DFT results

According to rev-vdW-DF2, cyclo[C(CHCH)CHCHCHCHCH] adsorbed on Ru(0001) has a net adsorbate charge (Bader partitioning of the electron density) of -0.76 e, a ΔΦ (after minus before adsorption) at one adsorbate per 1.02 nm² of -1.10 eV and a highest harmonic vibrational frequency of the adsorbate of 3070 cm^-1.